Relaxed structures from a DFT study of an adlayer of dmap on Al-terminated NiAl(100)

They can include metastable forms and reference structures, such as a clean host or a free molecule. Learned potentials proposed many of the starting structures, and made any amorphous part.

A slab (Al72C10H24N2Ni54O2), relaxed in rev-vdW-DF2 with the first 72 atoms held:
164
Lattice="12.2214 0 0 0 12.2214 0 0 0 30" pbc="T T F"
Al 2.037 0 6
Al 6.111 0 6
Al 10.184 0 6
Al 0 2.037 6
Al 4.074 2.037 6
Al 8.148 2.037 6
Al 2.037 4.074 6
Al 6.111 4.074 6
Al 10.184 4.074 6
Al 0 6.111 6
Al 4.074 6.111 6
Al 8.148 6.111 6
Al 2.037 8.148 6
Al 6.111 8.148 6
Al 10.184 8.148 6
Al 0 10.184 6
Al 4.074 10.184 6
Al 8.148 10.184 6
Ni 0 0 7.44
Ni 4.074 0 7.44
Ni 8.148 0 7.44
Ni 2.037 2.037 7.44
Ni 6.111 2.037 7.44
Ni 10.184 2.037 7.44
Ni 0 4.074 7.44
Ni 4.074 4.074 7.44
Ni 8.148 4.074 7.44
Ni 2.037 6.111 7.44
Ni 6.111 6.111 7.44
Ni 10.184 6.111 7.44
Ni 0 8.148 7.44
Ni 4.074 8.148 7.44
Ni 8.148 8.148 7.44
Ni 2.037 10.184 7.44
Ni 6.111 10.184 7.44
Ni 10.184 10.184 7.44
Al 2.037 0 8.881
Al 6.111 0 8.881
Al 10.184 0 8.881
Al 0 2.037 8.881
Al 4.074 2.037 8.881
Al 8.148 2.037 8.881
Al 2.037 4.074 8.881
Al 6.111 4.074 8.881
Al 10.184 4.074 8.881
Al 0 6.111 8.881
Al 4.074 6.111 8.881
Al 8.148 6.111 8.881
Al 2.037 8.148 8.881
Al 6.111 8.148 8.881
Al 10.184 8.148 8.881
Al 0 10.184 8.881
Al 4.074 10.184 8.881
Al 8.148 10.184 8.881
Ni 0 0 10.321
Ni 4.074 0 10.321
Ni 8.148 0 10.321
Ni 2.037 2.037 10.321
Ni 6.111 2.037 10.321
Ni 10.184 2.037 10.321
Ni 0 4.074 10.321
Ni 4.074 4.074 10.321
Ni 8.148 4.074 10.321
Ni 2.037 6.111 10.321
Ni 6.111 6.111 10.321
Ni 10.184 6.111 10.321
Ni 0 8.148 10.321
Ni 4.074 8.148 10.321
Ni 8.148 8.148 10.321
Ni 2.037 10.184 10.321
Ni 6.111 10.184 10.321
Ni 10.184 10.184 10.321
Al 2.026 0.012 11.764
Al 6.07 0.011 11.803
Al 0.003 2.03 11.767
Al 4.104 2.024 11.772
Al 8.133 2.046 11.796
Al 6.154 4.046 11.772
Al 2.052 4.108 11.756
Al 10.191 4.068 11.78
Al 0.041 6.122 11.803
Al 4.085 6.123 11.764
Al 8.174 6.096 11.764
Al 2.006 8.135 11.772
Al 6.108 8.14 11.767
Al 10.198 8.157 11.795
Al 4.059 10.219 11.756
Al 8.14 10.179 11.78
Al 12.178 10.157 11.772
Al 10.159 12.207 11.764
Ni 2.071 2.11 13.126
Ni 10.253 6.08 13.143
Ni 4.04 8.221 13.126
Ni 8.079 12.19 13.143
Ni 10.22 2.069 13.188
Ni 4.143 4.088 13.178
Ni 6.202 6.028 13.235
Ni 8.113 8.18 13.188
Ni 1.967 10.199 13.178
Ni 12.13 12.139 13.235
Ni 0.065 4.061 13.318
Ni 6.045 10.172 13.319
Ni 6.1 2.073 13.421
Ni 8.151 4.052 13.4
Ni 2.058 6.079 13.363
Ni 0.01 8.184 13.421
Ni 10.181 10.163 13.4
Ni 4.052 12.19 13.364
Al 1.956 0.08 14.535
Al 4.155 6.191 14.534
Al 10.085 0.048 14.563
Al 0.032 1.98 14.601
Al 4.01 2.039 14.614
Al 8.214 1.961 14.622
Al 2.148 4.032 14.64
Al 8.247 6.159 14.563
Al 2.101 8.149 14.613
Al 6.079 8.091 14.601
Al 10.118 8.071 14.622
Al 3.963 10.142 14.641
Al 6.084 4.1 14.737
Al 10.239 4.074 14.666
Al 12.21 6.096 14.694
Al 0.027 10.21 14.737
Al 8.093 10.185 14.665
Al 6.122 12.206 14.694
O 3.15 3.052 15.997
O 2.96 9.161 15.997
N 5.925 4.072 16.994
N 0.185 10.182 16.994
H 11.91 0.024 17.124
H 5.902 1.94 17.148
H 7.824 5.013 17.143
H 4.211 5.294 17.088
H 6.424 6.134 17.124
H 0.205 8.05 17.148
H 10.51 11.126 17.144
H 1.901 11.402 17.09
H 7.502 2.692 17.281
H 10.827 8.804 17.281
C 3.477 3.283 17.371
C 2.632 9.389 17.371
C 4.559 4.348 17.544
C 6.795 5.169 17.5
C 1.551 10.456 17.545
C 11.539 11.28 17.5
C 6.443 2.803 17.559
C 11.886 8.914 17.559
H 1.845 4.674 17.716
H 4.267 10.774 17.723
H 3.824 2.318 17.786
H 2.282 8.424 17.783
H 1.429 2.962 17.974
H 4.677 9.06 17.975
C 2.218 3.715 18.115
C 3.891 9.815 18.118
H 4.678 4.521 18.633
H 6.788 5.172 18.606
H 1.433 10.628 18.634
H 11.545 11.284 18.606
H 6.355 2.818 18.662
H 11.974 8.928 18.662
H 2.411 3.833 19.192
H 3.697 9.93 19.195

A slab (Al72C10H24N2Ni54O2), relaxed in rev-vdW-DF2 with the first 72 atoms held:
164
Lattice="12.2214 0 0 0 12.2214 0 0 0 30" pbc="T T F"
Al 2.037 0 6
Al 6.111 0 6
Al 10.184 0 6
Al 0 2.037 6
Al 4.074 2.037 6
Al 8.148 2.037 6
Al 2.037 4.074 6
Al 6.111 4.074 6
Al 10.184 4.074 6
Al 0 6.111 6
Al 4.074 6.111 6
Al 8.148 6.111 6
Al 2.037 8.148 6
Al 6.111 8.148 6
Al 10.184 8.148 6
Al 0 10.184 6
Al 4.074 10.184 6
Al 8.148 10.184 6
Ni 0 0 7.44
Ni 4.074 0 7.44
Ni 8.148 0 7.44
Ni 2.037 2.037 7.44
Ni 6.111 2.037 7.44
Ni 10.184 2.037 7.44
Ni 0 4.074 7.44
Ni 4.074 4.074 7.44
Ni 8.148 4.074 7.44
Ni 2.037 6.111 7.44
Ni 6.111 6.111 7.44
Ni 10.184 6.111 7.44
Ni 0 8.148 7.44
Ni 4.074 8.148 7.44
Ni 8.148 8.148 7.44
Ni 2.037 10.184 7.44
Ni 6.111 10.184 7.44
Ni 10.184 10.184 7.44
Al 2.037 0 8.881
Al 6.111 0 8.881
Al 10.184 0 8.881
Al 0 2.037 8.881
Al 4.074 2.037 8.881
Al 8.148 2.037 8.881
Al 2.037 4.074 8.881
Al 6.111 4.074 8.881
Al 10.184 4.074 8.881
Al 0 6.111 8.881
Al 4.074 6.111 8.881
Al 8.148 6.111 8.881
Al 2.037 8.148 8.881
Al 6.111 8.148 8.881
Al 10.184 8.148 8.881
Al 0 10.184 8.881
Al 4.074 10.184 8.881
Al 8.148 10.184 8.881
Ni 0 0 10.321
Ni 4.074 0 10.321
Ni 8.148 0 10.321
Ni 2.037 2.037 10.321
Ni 6.111 2.037 10.321
Ni 10.184 2.037 10.321
Ni 0 4.074 10.321
Ni 4.074 4.074 10.321
Ni 8.148 4.074 10.321
Ni 2.037 6.111 10.321
Ni 6.111 6.111 10.321
Ni 10.184 6.111 10.321
Ni 0 8.148 10.321
Ni 4.074 8.148 10.321
Ni 8.148 8.148 10.321
Ni 2.037 10.184 10.321
Ni 6.111 10.184 10.321
Ni 10.184 10.184 10.321
Al 2.055 0.025 11.781
Al 4.046 2.028 11.753
Al 8.154 2.031 11.755
Al 12.216 2.05 11.787
Al 2.001 4.078 11.774
Al 6.1 4.092 11.761
Al 10.16 4.067 11.756
Al 0.017 6.122 11.773
Al 4.099 6.131 11.778
Al 8.12 6.115 11.794
Al 6.129 8.117 11.82
Al 2.046 8.158 11.772
Al 10.183 8.164 11.777
Al 8.175 10.143 11.785
Al 4.092 10.178 11.78
Al 12.217 10.193 11.775
Al 6.098 12.211 11.755
Al 10.207 12.21 11.779
Ni 6.053 2.027 13.126
Ni 2.091 10.228 13.143
Ni 8.184 12.207 13.111
Ni 0.009 0.041 13.195
Ni 8.135 4.038 13.214
Ni 4.04 4.081 13.168
Ni 12.106 4.072 13.233
Ni 10.18 6.122 13.186
Ni 2.107 6.164 13.242
Ni 6.111 10.2 13.171
Ni 2.06 2.032 13.31
Ni 10.158 2.043 13.348
Ni 12.182 8.193 13.276
Ni 4.091 0.019 13.382
Ni 4.094 8.097 13.371
Ni 8.251 8.098 13.398
Ni 10.226 10.122 13.403
Ni 6.05 6.062 13.465
Al 6.194 0.005 14.613
Al 8.075 1.964 14.606
Al 4.097 2.103 14.631
Al 6.097 3.946 14.602
Al 1.942 4.098 14.557
Al 10.12 4.129 14.648
Al 8.147 6.021 14.634
Al 0.055 6.106 14.555
Al 2.003 8.228 14.571
Al 6.166 8.211 14.624
Al 8.119 10.244 14.598
Al 0.109 10.264 14.592
Al 10.178 12.212 14.64
Al -0.001 2.043 14.664
Al 4.023 6.021 14.742
Al 4.101 10.178 14.662
Al 2.019 12.209 14.68
Al 10.242 8.066 14.751
O 5.049 3.092 15.986
O 9.154 5.146 16.032
N 4.08 5.848 17.02
N 10.174 7.925 17.009
H 2.825 4.158 17.116
H 6.2 5.762 17.132
H 11.426 6.233 17.089
H 8.047 7.849 17.12
H 2.037 6.392 17.167
H 3.186 7.766 17.185
H 12.217 8.489 17.157
H 11.057 9.85 17.164
H 5.498 7.389 17.283
H 8.75 9.466 17.279
C 4.825 3.384 17.367
C 9.433 5.465 17.399
C 3.011 6.74 17.541
C 11.238 8.827 17.526
C 3.783 4.485 17.565
C 5.367 6.332 17.564
C 10.48 6.567 17.559
C 8.885 8.409 17.555
H 3.401 1.773 17.677
H 10.865 3.857 17.679
H 5.797 3.699 17.792
H 5.108 1.32 17.925
H 8.481 5.792 17.86
H 9.172 3.404 17.994
C 4.368 2.117 18.081
C 9.914 4.207 18.115
H 3.015 6.728 18.648
H 10.662 6.689 18.646
H 11.231 8.823 18.632
H 3.624 4.598 18.657
H 5.375 6.24 18.667
H 8.88 8.314 18.657
H 4.253 2.289 19.162
H 10.068 4.392 19.189

A slab (Al72C10H24N2Ni54O2), relaxed in rev-vdW-DF2 with the first 72 atoms held:
164
Lattice="12.2214 0 0 0 12.2214 0 0 0 30" pbc="T T F"
Al 2.037 0 6
Al 6.111 0 6
Al 10.184 0 6
Al 0 2.037 6
Al 4.074 2.037 6
Al 8.148 2.037 6
Al 2.037 4.074 6
Al 6.111 4.074 6
Al 10.184 4.074 6
Al 0 6.111 6
Al 4.074 6.111 6
Al 8.148 6.111 6
Al 2.037 8.148 6
Al 6.111 8.148 6
Al 10.184 8.148 6
Al 0 10.184 6
Al 4.074 10.184 6
Al 8.148 10.184 6
Ni 0 0 7.44
Ni 4.074 0 7.44
Ni 8.148 0 7.44
Ni 2.037 2.037 7.44
Ni 6.111 2.037 7.44
Ni 10.184 2.037 7.44
Ni 0 4.074 7.44
Ni 4.074 4.074 7.44
Ni 8.148 4.074 7.44
Ni 2.037 6.111 7.44
Ni 6.111 6.111 7.44
Ni 10.184 6.111 7.44
Ni 0 8.148 7.44
Ni 4.074 8.148 7.44
Ni 8.148 8.148 7.44
Ni 2.037 10.184 7.44
Ni 6.111 10.184 7.44
Ni 10.184 10.184 7.44
Al 2.037 0 8.881
Al 6.111 0 8.881
Al 10.184 0 8.881
Al 0 2.037 8.881
Al 4.074 2.037 8.881
Al 8.148 2.037 8.881
Al 2.037 4.074 8.881
Al 6.111 4.074 8.881
Al 10.184 4.074 8.881
Al 0 6.111 8.881
Al 4.074 6.111 8.881
Al 8.148 6.111 8.881
Al 2.037 8.148 8.881
Al 6.111 8.148 8.881
Al 10.184 8.148 8.881
Al 0 10.184 8.881
Al 4.074 10.184 8.881
Al 8.148 10.184 8.881
Ni 0 0 10.321
Ni 4.074 0 10.321
Ni 8.148 0 10.321
Ni 2.037 2.037 10.321
Ni 6.111 2.037 10.321
Ni 10.184 2.037 10.321
Ni 0 4.074 10.321
Ni 4.074 4.074 10.321
Ni 8.148 4.074 10.321
Ni 2.037 6.111 10.321
Ni 6.111 6.111 10.321
Ni 10.184 6.111 10.321
Ni 0 8.148 10.321
Ni 4.074 8.148 10.321
Ni 8.148 8.148 10.321
Ni 2.037 10.184 10.321
Ni 6.111 10.184 10.321
Ni 10.184 10.184 10.321
Al 4.073 2.023 11.747
Al 10.185 8.161 11.748
Al 10.165 0.038 11.79
Al 0.003 2.045 11.79
Al 8.171 2.02 11.793
Al 2.054 4.067 11.776
Al 6.102 4.053 11.752
Al 10.203 4.079 11.78
Al 4.055 6.106 11.78
Al 8.156 6.132 11.752
Al 12.205 6.117 11.776
Al 2.034 8.139 11.79
Al 6.087 8.165 11.793
Al 4.093 10.146 11.79
Al 0.014 10.193 11.771
Al 8.119 10.223 11.798
Al 2.023 12.213 11.77
Al 6.14 12.183 11.798
Ni 6.08 1.999 13.145
Ni 8.183 4.136 13.138
Ni 6.075 6.048 13.138
Ni 8.178 8.185 13.145
Ni 2.108 2.049 13.23
Ni 0.013 4.101 13.2
Ni 2.024 6.083 13.2
Ni 12.15 8.135 13.23
Ni 10.175 10.241 13.185
Ni 4.083 12.164 13.185
Ni 12.177 0.037 13.255
Ni 4.088 4.008 13.349
Ni 10.17 6.177 13.349
Ni 2.081 10.147 13.255
Ni 10.208 2.041 13.385
Ni 4.051 8.144 13.385
Ni 8.228 0.009 13.506
Ni 6.03 10.175 13.507
Al 2.004 0.009 14.554
Al 6.112 0.071 14.649
Al 4.121 1.943 14.629
Al 0.082 2.096 14.642
Al 8.089 2.167 14.58
Al 6.174 4.058 14.609
Al 10.193 4.12 14.631
Al 4.065 6.065 14.631
Al 8.084 6.126 14.609
Al 6.169 8.018 14.58
Al 1.955 8.089 14.642
Al 10.137 8.241 14.629
Al 8.146 10.114 14.648
Al 0.033 10.175 14.554
Al 2.018 4.074 14.667
Al 0.019 6.11 14.667
Al 3.991 10.202 14.768
Al 10.267 12.204 14.768
O 5.081 0.971 16.008
O 9.177 9.214 16.008
N 4.065 10.277 17.026
N 10.19 12.13 17.026
H 8.636 1.358 17.135
H 10.29 2.026 17.149
H 3.963 8.159 17.15
H 5.617 8.826 17.136
H 5.983 11.123 17.21
H 12.018 11.059 17.217
H 2.237 11.349 17.215
H 8.273 11.283 17.21
C 4.631 0.572 17.312
H 12.168 0.607 17.279
H 3.536 0.727 17.347
H 10.72 9.459 17.348
H 2.087 9.58 17.277
C 9.625 9.613 17.313
C 9.658 1.207 17.517
C 4.595 8.978 17.518
C 2.705 10.431 17.598
C 9.29 11.076 17.591
C 4.965 11.331 17.591
C 11.549 11.977 17.599
H 5.133 2.525 18.085
H 9.123 7.66 18.084
H 6.381 1.293 18.382
C 5.295 1.471 18.353
C 8.961 8.713 18.352
H 7.874 8.891 18.381
H 9.642 1.212 18.623
H 4.611 8.974 18.624
H 2.762 10.462 18.703
H 4.984 11.181 18.688
H 9.27 11.225 18.688
H 11.491 11.947 18.704
H 4.878 1.291 19.356
H 9.377 8.894 19.355

A slab (Al72C15H36N3Ni54O3), relaxed in rev-vdW-DF2 with the first 72 atoms held:
183
Lattice="12.2214 0 0 0 12.2214 0 0 0 30" pbc="T T F"
Al 2.037 0 6
Al 6.111 0 6
Al 10.184 0 6
Al 0 2.037 6
Al 4.074 2.037 6
Al 8.148 2.037 6
Al 2.037 4.074 6
Al 6.111 4.074 6
Al 10.184 4.074 6
Al 0 6.111 6
Al 4.074 6.111 6
Al 8.148 6.111 6
Al 2.037 8.148 6
Al 6.111 8.148 6
Al 10.184 8.148 6
Al 0 10.184 6
Al 4.074 10.184 6
Al 8.148 10.184 6
Ni 0 0 7.44
Ni 4.074 0 7.44
Ni 8.148 0 7.44
Ni 2.037 2.037 7.44
Ni 6.111 2.037 7.44
Ni 10.184 2.037 7.44
Ni 0 4.074 7.44
Ni 4.074 4.074 7.44
Ni 8.148 4.074 7.44
Ni 2.037 6.111 7.44
Ni 6.111 6.111 7.44
Ni 10.184 6.111 7.44
Ni 0 8.148 7.44
Ni 4.074 8.148 7.44
Ni 8.148 8.148 7.44
Ni 2.037 10.184 7.44
Ni 6.111 10.184 7.44
Ni 10.184 10.184 7.44
Al 2.037 0 8.881
Al 6.111 0 8.881
Al 10.184 0 8.881
Al 0 2.037 8.881
Al 4.074 2.037 8.881
Al 8.148 2.037 8.881
Al 2.037 4.074 8.881
Al 6.111 4.074 8.881
Al 10.184 4.074 8.881
Al 0 6.111 8.881
Al 4.074 6.111 8.881
Al 8.148 6.111 8.881
Al 2.037 8.148 8.881
Al 6.111 8.148 8.881
Al 10.184 8.148 8.881
Al 0 10.184 8.881
Al 4.074 10.184 8.881
Al 8.148 10.184 8.881
Ni 0 0 10.321
Ni 4.074 0 10.321
Ni 8.148 0 10.321
Ni 2.037 2.037 10.321
Ni 6.111 2.037 10.321
Ni 10.184 2.037 10.321
Ni 0 4.074 10.321
Ni 4.074 4.074 10.321
Ni 8.148 4.074 10.321
Ni 2.037 6.111 10.321
Ni 6.111 6.111 10.321
Ni 10.184 6.111 10.321
Ni 0 8.148 10.321
Ni 4.074 8.148 10.321
Ni 8.148 8.148 10.321
Ni 2.037 10.184 10.321
Ni 6.111 10.184 10.321
Ni 10.184 10.184 10.321
Al 8.166 6.131 11.744
Al 10.194 8.145 11.75
Al 2.03 0.036 11.767
Al 10.168 0.017 11.765
Al 4.062 2.046 11.766
Al 8.167 2.014 11.777
Al 0.019 2.06 11.808
Al 6.073 4.048 11.752
Al 2.042 4.085 11.81
Al 10.216 4.071 11.787
Al 4.035 6.105 11.782
Al 12.21 6.095 11.794
Al 2.024 8.131 11.79
Al 6.097 8.163 11.771
Al 0.015 10.161 11.76
Al 4.098 10.171 11.758
Al 8.123 10.218 11.78
Al 6.144 12.19 11.781
Ni 6.097 1.994 13.143
Ni 8.135 4.125 13.091
Ni 6.099 6.042 13.114
Ni 8.173 8.185 13.127
Ni 2.092 10.227 13.194
Ni 10.175 10.217 13.165
Ni 4.103 12.184 13.172
Ni 12.189 12.188 13.212
Ni 10.192 1.982 13.297
Ni 2.128 2.127 13.339
Ni 1.967 6.09 13.347
Ni 12.142 8.066 13.295
Ni 4.083 8.211 13.283
Ni 4.064 4.029 13.436
Ni 0.021 4.124 13.375
Ni 10.175 6.142 13.356
Ni 6.047 10.186 13.459
Ni 8.233 12.217 13.476
Al 4.101 6.159 14.538
Al 0.048 10.131 14.536
Al 2.008 0.037 14.552
Al 6.143 0.055 14.628
Al 4.179 1.921 14.635
Al 0.031 2.019 14.601
Al 8.103 2.151 14.581
Al 10.11 4.045 14.578
Al 6.174 4.06 14.636
Al 8.094 6.113 14.61
Al 6.173 8.031 14.563
Al 2.009 8.181 14.569
Al 10.101 8.234 14.62
Al 8.142 10.112 14.626
Al 4.002 10.218 14.723
Al 10.28 12.172 14.733
Al 2.032 4.115 14.779
Al 12.16 6.134 14.786
O 5.135 0.883 16.031
O 9.167 9.243 15.999
O 12.22 6.36 16.541
H 0.016 3.564 16.966
N 2.013 4.223 17.022
N 4.073 10.255 17.007
N 10.249 12.055 17.027
H 8.844 1.429 17.145
H 10.55 1.926 17.138
H 2.111 2.11 17.097
H 3.695 2.961 17.087
H 3.744 8.168 17.087
H 5.459 8.643 17.099
H 6.061 10.916 17.109
H 0.063 0.336 17.225
H 3.841 5.265 17.199
H 2.376 6.301 17.186
H 11.966 10.811 17.188
H 8.274 11.368 17.185
H 2.356 11.499 17.181
H 2.042 9.756 17.271
C 4.869 0.469 17.373
C 9.473 9.595 17.351
C 9.847 1.174 17.523
C 2.668 2.979 17.48
H 10.15 4.849 17.48
C 4.459 8.903 17.481
H 10.524 9.309 17.54
H 3.816 0.707 17.599
C 0.629 4.233 17.597
C 2.802 5.359 17.553
C 2.74 10.549 17.582
C 9.263 11.088 17.594
C 5.092 11.194 17.563
C 11.595 11.773 17.573
C 12.181 5.607 17.714
H 8.557 7.75 18.005
H 5.727 2.318 18.108
H 6.82 0.927 18.219
C 10.75 5.405 18.22
H 7.525 9.176 18.226
C 5.772 1.243 18.334
C 8.561 8.809 18.294
H 10.275 6.384 18.368
H 0.504 6.179 18.498
H 9.844 1.185 18.63
H 2.705 2.95 18.587
H 0.679 3.799 18.616
H 4.465 8.878 18.588
H 2.795 5.341 18.66
H 2.802 10.591 18.687
H 5.161 10.997 18.652
H 9.232 11.254 18.689
H 11.559 11.755 18.68
H 10.733 4.861 19.179
H 8.897 8.898 19.339
H 5.468 1.082 19.381

A slab (Al72C15H36N3Ni54O3), relaxed in rev-vdW-DF2 with the first 72 atoms held:
183
Lattice="12.2214 0 0 0 12.2214 0 0 0 30" pbc="T T F"
Al 2.037 0 6
Al 6.111 0 6
Al 10.184 0 6
Al 0 2.037 6
Al 4.074 2.037 6
Al 8.148 2.037 6
Al 2.037 4.074 6
Al 6.111 4.074 6
Al 10.184 4.074 6
Al 0 6.111 6
Al 4.074 6.111 6
Al 8.148 6.111 6
Al 2.037 8.148 6
Al 6.111 8.148 6
Al 10.184 8.148 6
Al 0 10.184 6
Al 4.074 10.184 6
Al 8.148 10.184 6
Ni 0 0 7.44
Ni 4.074 0 7.44
Ni 8.148 0 7.44
Ni 2.037 2.037 7.44
Ni 6.111 2.037 7.44
Ni 10.184 2.037 7.44
Ni 0 4.074 7.44
Ni 4.074 4.074 7.44
Ni 8.148 4.074 7.44
Ni 2.037 6.111 7.44
Ni 6.111 6.111 7.44
Ni 10.184 6.111 7.44
Ni 0 8.148 7.44
Ni 4.074 8.148 7.44
Ni 8.148 8.148 7.44
Ni 2.037 10.184 7.44
Ni 6.111 10.184 7.44
Ni 10.184 10.184 7.44
Al 2.037 0 8.881
Al 6.111 0 8.881
Al 10.184 0 8.881
Al 0 2.037 8.881
Al 4.074 2.037 8.881
Al 8.148 2.037 8.881
Al 2.037 4.074 8.881
Al 6.111 4.074 8.881
Al 10.184 4.074 8.881
Al 0 6.111 8.881
Al 4.074 6.111 8.881
Al 8.148 6.111 8.881
Al 2.037 8.148 8.881
Al 6.111 8.148 8.881
Al 10.184 8.148 8.881
Al 0 10.184 8.881
Al 4.074 10.184 8.881
Al 8.148 10.184 8.881
Ni 0 0 10.321
Ni 4.074 0 10.321
Ni 8.148 0 10.321
Ni 2.037 2.037 10.321
Ni 6.111 2.037 10.321
Ni 10.184 2.037 10.321
Ni 0 4.074 10.321
Ni 4.074 4.074 10.321
Ni 8.148 4.074 10.321
Ni 2.037 6.111 10.321
Ni 6.111 6.111 10.321
Ni 10.184 6.111 10.321
Ni 0 8.148 10.321
Ni 4.074 8.148 10.321
Ni 8.148 8.148 10.321
Ni 2.037 10.184 10.321
Ni 6.111 10.184 10.321
Ni 10.184 10.184 10.321
Al 0.013 6.074 11.729
Al 1.988 0 11.803
Al 10.152 0.021 11.792
Al 0.011 2.035 11.806
Al 4.056 2.031 11.761
Al 8.16 2.031 11.775
Al 2.064 4.053 11.774
Al 6.113 4.052 11.754
Al 10.236 4.066 11.777
Al 4.099 6.112 11.775
Al 8.171 6.147 11.753
Al 2.065 8.151 11.758
Al 6.09 8.158 11.783
Al 10.176 8.192 11.759
Al 4.057 10.161 11.79
Al 8.111 10.217 11.798
Al 12.197 10.189 11.785
Al 6.113 12.191 11.769
Ni 6.087 1.995 13.12
Ni 0.038 8.07 13.093
Ni 8.223 4.138 13.154
Ni 6.181 6.011 13.165
Ni 2.055 6.077 13.164
Ni 10.218 6.141 13.196
Ni 8.169 8.223 13.229
Ni 4.035 12.183 13.172
Ni 2.116 2.123 13.344
Ni 10.151 2.074 13.299
Ni 12.101 12.151 13.299
Ni 8.135 0.019 13.407
Ni 4.115 4.027 13.382
Ni 0.105 4.101 13.359
Ni 3.99 8.226 13.386
Ni 2.013 10.134 13.379
Ni 6.031 10.185 13.426
Ni 10.043 10.308 13.354
Al 4.144 6.126 14.528
Al 6.129 8.026 14.513
Al 10.218 8.176 14.541
Al 1.971 0.029 14.576
Al 6.066 0.073 14.601
Al 0.01 2.018 14.558
Al 4.155 1.951 14.634
Al 8.081 2.136 14.601
Al 6.216 4.046 14.628
Al 10.209 4.13 14.636
Al 8.197 6.154 14.638
Al 12.212 6.158 14.575
Al 1.937 8.036 14.645
Al 12.135 10.072 14.568
Al 2.103 4.147 14.733
Al 8.055 10.165 14.741
Al 10.147 0.09 14.789
Al 4.021 10.237 14.759
O 5.113 0.954 16.022
O 0.962 6.991 15.999
O 7.939 10.053 16.51
N 2.019 4.329 17.048
H 4.15 8.114 17.019
N 4.158 10.237 17.004
N 10.234 0.142 17.111
H 0.125 0.217 17.064
H 10.896 2.159 17.056
H 2.507 2.273 17.123
H 5.774 8.862 17.103
H 9.911 9.742 17.051
H 9.144 1.961 17.247
H 0.776 2.628 17.224
H 4.108 4.078 17.226
H 12.198 4.824 17.166
H 3.587 5.762 17.18
H 6.081 11.072 17.192
C 4.713 0.522 17.327
H 2.191 9.51 17.261
H 11.673 10.806 17.273
H 2.316 11.273 17.253
H 3.616 0.651 17.401
C 1.033 6.684 17.391
C 4.732 8.941 17.449
C 10.122 1.554 17.548
C 8.962 10.15 17.467
C 1.77 2.962 17.553
C 3.329 4.768 17.574
C 0.927 5.18 17.608
C 2.808 10.354 17.601
C 5.066 11.283 17.575
C 11.551 11.861 17.561
H 8.217 12.147 17.655
H 11.148 7.029 17.799
H 2.005 7.054 17.769
C 9.165 11.622 17.848
H 12.172 8.472 17.949
H 5.254 2.46 18.131
C 12.129 7.391 18.146
H 6.48 1.21 18.391
C 5.395 1.399 18.376
H 8.382 8.281 18.373
H 10.231 1.617 18.648
H 4.716 8.885 18.555
H 1.828 2.941 18.659
H 3.309 4.793 18.682
H 0.883 4.994 18.701
C 8.585 9.315 18.69
H 2.879 10.347 18.706
H 5.088 11.117 18.671
H 11.637 11.96 18.662
H 9.398 11.721 18.928
H 12.211 7.222 19.232
H 7.675 9.716 19.169
H 4.988 1.205 19.381
H 9.396 9.306 19.436
